## Ga2O3 in the amorphous phase, O atom (bonded to 3 Ga; 2.56 Å from the defect) at an O vacancy holding two H (charge +2; as one H on metal and a hydroxyl; the missing O was bonded to 3 Ga; nearest metals Ga at 1.8 Å, Ga at 1.9 Å, Ga at 2.2 Å, Ga at 2.8 Å and Ga at 2.9 Å)
HSE06 on r2SCAN geometries results
remark: such values missed their lab check; a learned potential made the glass
electric quadrupole coupling constant C_Q of the O-17 nucleus: 4.73 MHz

## a-InGaZnO4 at a low density of 5.53 g/cm³, O atom (bonded to 2 Ga and 1 Zn at 1.84 to 2.22 Å), defect-free, quenched sample 1
HSE06 on r2SCAN geometries results
remark: such values missed their lab check; a learned potential made the glass
electric quadrupole coupling constant C_Q of the O-17 nucleus: 5.16 MHz

## a-In–Ga–Zn–O with cation ratio In:Ga:Zn = 3:1:1, O atom (bonded to 2 In and 2 Zn; 3.32 Å from the defect) at an O vacancy (charge +2; the missing O was bonded to 4 In; nearest metals In at 2.3 Å, In at 2.4 Å, In at 2.5 Å, In at 2.6 Å and In at 3.6 Å)
LAK on r2SCAN geometries results
remark: such values missed their lab check; a learned potential made the glass
electric quadrupole coupling constant C_Q of the O-17 nucleus: -3.29 MHz

## non-crystalline In-Zn oxide of metal composition In:Zn = 1:3, O atom (bonded to 2 In and 1 Zn; to 2 In and 2 Zn without the defect; 1.49 Å from the defect) at interstitial H (charge -1; as a hydroxyl; nearest metals Zn at 2.2 Å, Zn at 2.3 Å, Zn at 2.4 Å, Zn at 2.6 Å and In at 2.8 Å)
LAK on r2SCAN geometries results
remark: such values missed their lab check; a learned potential made the glass; it may ionize in a larger cell; metals trap two of the electrons, and in HSE06 such forms are almost never as stable as charge +1
electric quadrupole coupling constant C_Q of the O-17 nucleus: 4.18 MHz

## non-crystalline In-Ga oxide of metal composition In:Ga = 1:2, O atom (bonded to 2 In and 1 Ga; 2.50 Å from the defect) at interstitial H (charge -1; as H on metal; nearest metals In at 1.8 Å, Ga at 1.9 Å, Ga at 3.2 Å, In at 3.3 Å and Ga at 3.7 Å)
r²SCAN results
remark: such values missed their lab check; a learned potential made the glass; usually not the lowest form at this charge
electric quadrupole coupling constant C_Q of the O-17 nucleus: 6.11 MHz
η (EFG): 0.30

## a-In–Ga–Zn–O with cation ratio In:Ga:Zn = 5:1:6, O atom (bonded to 2 Ga and 1 Zn at 1.82 to 1.95 Å), defect-free, quenched sample 4
HSE06 on r2SCAN geometries results
remark: such values missed their lab check; a learned potential made the glass
electric quadrupole coupling constant C_Q of the O-17 nucleus: 5.34 MHz

## amorphous In-Ga oxide (In:Ga = 1:1), O atom (bonded to 2 In and 1 Ga; 3.25 Å from the defect) at interstitial H (charge -1; as a hydroxyl; nearest metals In at 2.7 Å, In at 2.7 Å, Ga at 2.9 Å, In at 3.0 Å and In at 3.0 Å)
r²SCAN results
remark: such values missed their lab check; a learned potential made the glass; metals trap two of the electrons, and in HSE06 such forms are almost never as stable as charge +1
electric quadrupole coupling constant C_Q of the O-17 nucleus: 5.25 MHz
η (EFG): 0.36

## non-crystalline In-Zn oxide of metal composition In:Zn = 2:1, O atom (bonded to 2 In and 2 Zn at 1.99 to 2.23 Å), defect-free, quenched sample 2
r2SCAN with semicore states results
remark: such values missed their lab check; a learned potential made the glass
electric quadrupole coupling constant C_Q of the O-17 nucleus: 2.03 MHz